| Crystal | Symmetry | Method | Volume [Å³ per atom] |
|---|---|---|---|
| CsK2CrO4 | I-42m | r2SCAN+U | 19.7 |
| La2Co12As7 | P-6 | r²SCAN | 14.0 |